DFT results

wurtzite GaN (P63mc), Cd on Ga's site next to Mn on Ga's site, charge +1, spin 1, about Cs symmetry, nucleus: Mn with 4 N at 1.74 to 1.83 Å, part of the defect and with the most spin by DD-PBE0 on HSE06 geometries (remark: transition-metal guests' couplings missed their lab check; the orbital term is left out, and may be large) -> ⁵⁵Mn isotropic hyperfine coupling constant -76.9 MHz, dipolar part T of the ⁵⁵Mn hyperfine interaction (A∥ = a_iso + 2T) -14.6 MHz